DFT results

According to hybrid DFT (HSE06), the neutral Al vacancy (V_Al) (next to 8 Al and 4 Ti) in TiMoAl4 (space group I-4m2, #119) (48 atoms per supercell, pure elements as reference) (remark: doubtful: it includes the strain energy of another functional's geometry) has a formation energy of 1.9 eV.